DFT results

With r²SCAN on r²SCAN+rVV10 geometries, we obtain for the reaction Si-C + H2 → Si-H + H-C of one molecule with one Si-C bond in amorphous hydrogenated silicon carbonitride (a-SiCN:H) containing 39 at.% hydrogen (Si36N22C28H54 model) (at one 1.89 Å bond picked for a low product, with the attacked Si bonded to 1 H, 1 N and 2 C, and the leaving C to 1 H and 3 Si at angles of 90°, 110° and 146° to the bond) (remark: not checked against measurements; the glass is a bond-switching model) an energy of the pre-reaction complex relative to the gas-phase molecule and the bare glass of -0.03 eV. With r²SCAN on r²SCAN+rVV10 geometries, we obtain for the reaction Si-CH3 + HCl → Si-Cl + CH4 of one molecule with one Si-CH3 bond in porous organosilicate glass (SiCOH) with a CH3:Si ratio of 2:3 (Si27C18O45H54 model) (at one 1.84 Å bond picked as typical, with the attacked Si bonded to 3 O and 1 C, and the leaving C to 3 H and 1 Si at angles of 111°, 111° and 112° to the bond) (remark: not checked against measurements; the glass is a bond-switching model) an energy of the pre-reaction complex relative to the gas-phase molecule and the bare glass of -0.14 eV.